Simulation summary

[PBEsol+DMFT at 600 K, paramagnetic] Tl2Co2Te2Cl in Cmmm, double counting: following, kelvin: 600: band gap of the paramagnetic state from DMFT = 0.0 eV, mass enhancement m*/m from DFT+DMFT = 6.2, DMFT electronic specific heat coefficient per formula unit = 131.0 mJ/(mol K²), largest long-lived local moment along one axis in paramagnetic DMFT = 1.7 μ_B, largest single-axis instantaneous local moment from dynamical mean-field theory = 1.93 μ_B
[PBEsol] LuRuCdH6 in R3m: H s partial density of states at the Fermi level = 0.042 per eV per atom of any kind
[r²SCAN] Y3Co2Ni7 in R-3m: heat of formation = -0.28 eV atom⁻¹
[PBE] Sc2TiMnC4 in Immm: incompressibility = 183 GPa
[PBE] tungsten tetraboride in P6_3/mmc: crystallographic density D_x = 9.06 g/cc, E_hull (compound itself excluded from the hull) = 5 meV/atom, energy of cohesion = 6.92 eV atom⁻¹, DOS at the Fermi level = 0.10 per eV per atom
[r2SCAN+rVV10] ordered Ac2Te2.5S0.5 in P2_1/m: heat of formation = -2.00 eV atom⁻¹
[r²SCAN] CrSeI in F-43m: magnetic moment = 1.00 μB per atom
[r2SCAN+U] Cd(VO)2(PO4)2 in P2_1/c: theoretical minimum direct band gap = 1.91 eV
[a learned potential, which relaxed it where DFT didn't] Ta4NiB4S in Pmmn: average atomic volume at the MLIP-relaxed geometry = 11.71 Å³ per atom, formation energy ΔE_f predicted by a machine-learned interatomic potential (MLIP) for its own relaxed structure = -0.698 eV atom⁻¹, E_hull (ML potential only, no DFT relaxation) = 151 meV/atom
[PBE] Hf2MnCo3 in R-3m: cell volume per atom = 13.9 Å³ per atom
[PBE] ScCrB4 in Cmmm: crystallographic density D_x = 4.33 g/cc, energy of cohesion = 6.24 eV atom⁻¹, DOS at the Fermi level = 0.07 per eV per atom
[r²SCAN] K2Li3FeS4 in C222: cell volume per atom = 20.9 Å³ per atom